DFT results

CsIn2Sn2Br7 (Imm2)
functional: r²SCAN + SOC
r2SCAN gap with SOC: 1.41 eV

SnTlRbS3 (Cmcm)
functional: r²SCAN + SOC
r2SCAN gap with SOC: 1.59 eV

AgIn2Po3I (Cm)
functional: r²SCAN + SOC
r2SCAN gap with SOC: 0.00 eV

BaCs2As2O6 (C2/m)
functional: r²SCAN + SOC
r2SCAN gap with SOC: 4.29 eV

CaI2 (P-3m1)
functional: r²SCAN + SOC
r2SCAN gap with SOC: 3.66 eV
observed: band gap 6.0 eV

BaSrIn2Cl6 (R3)
functional: r²SCAN + SOC
r2SCAN gap with SOC: 3.52 eV

C6H4MoN6O8Zn2 (I-42m)
functional: r²SCAN + SOC
r2SCAN gap with SOC: 2.76 eV

ScCuTe2 (P-42_1m)
functional: r²SCAN + SOC
r2SCAN gap with SOC: 0.32 eV

RbTl2InBr4 (P2/m)
functional: r²SCAN + SOC
r2SCAN gap with SOC: 1.99 eV

Zn2NaRbBr6 (C2/c)
functional: r²SCAN + SOC
r2SCAN gap with SOC: 3.95 eV

Na2S2O5 (P2_1/c)
functional: r²SCAN + SOC
r2SCAN gap with SOC: 3.91 eV

CaNaPO4 (Cmcm)
functional: r²SCAN + SOC
r2SCAN gap with SOC: 5.57 eV

TeOF2 (Pca2_1)
functional: r²SCAN + SOC
r2SCAN gap with SOC: 3.79 eV

Mg5CaSb4 (P-3m1)
functional: r²SCAN + SOC
r2SCAN gap with SOC: 0.63 eV

Pb2Tl3SbS6 (C2/m)
functional: r²SCAN + SOC
r2SCAN gap with SOC: 0.20 eV

Ca3As2O8 (R-3m)
functional: r²SCAN + SOC
r2SCAN gap with SOC: 5.03 eV